Computed values

1. Al3GaAs2Sb2 in Pmm2: PET-MAD-S 1.6 (machine-learned potential) shear modulus (Hill average) 33.30 GPa, Young's modulus (Hill average) 83.92 GPa, highest zone-centre vibration of the computed cell 352.8 cm⁻¹, Poisson's ratio (Hill average) 0.260, Vickers hardness (empirical estimate) 5.028 GPa, longitudinal speed of sound in a polycrystal 4.865 km/s